Computed values

YCo9Si4 [I4/mcm]
functional: r²SCAN
increase in the magnetic moments when the cell volume grows by 1%: 0.86 %